Compound, Space group, System, Method, Remark, Result
clean α-Al2O3(0001), -, "O atom (bonded to H and O, and to Al of the surface) of intact adsorbed H2O2, at a coverage of 0.73/nm²", r2SCAN on r2SCAN+rVV10 geometries, -, Bader charge of O (ground state) -0.79 e
quartz (silicon dioxide), "P3_221, no. 154", "silicon vacancy complexed with interstitial hydrogen, defect charge of -1", r2SCAN, -, Bader charge of O (one atom 1.3 Å from the defect's centre) -1.54 e; Bader charge of O (one atom 1.4 Å from the defect's centre) -1.53 e; Bader charge of O (mean over 2 atoms 2.2 Å from the defect's centre) -0.81 e; Bader charge of Si (one atom 2.7 Å from the defect's centre) 3.22 e; Bader charge of Si (one atom 2.8 Å from the defect's centre) 3.20 e; Bader charge of Si (one atom 3.0 Å from the defect's centre) 3.21 e
a-HfO2 (6.7 OH/nm²), -, "O atom (in CHO2; bonded to C, and to Hf of the surface; one of 2 alike) of reacted HCOOH (split into CHO2 (on Hf) and H (on O)), at a coverage of 0.84/nm²", r2SCAN on r2SCAN+rVV10 geometries, "one small patch, and a learned potential made the glass; other products may be lower", "Bader charge of O (ground state) -1.25 e; Bader charge of O (with the core hole, counting its charge) -0.73 e; adsorbate's gain of Bader electrons with the core hole (which overstates the charge transfer) 0.20"
InGaZnO4, P2/m, "Ga on Zn's site next to Li on Zn's site, Ga and Zn ordered in rows, charge 0", r2SCAN, -, Bader charge of O (one atom 3.4 Å from the defect's centre) -1.30 e; Bader charge of Zn (mean over 2 atoms 3.6 Å from the defect's centre) 1.33 e; Bader charge of O (one atom 4.2 Å from the defect's centre) -1.30 e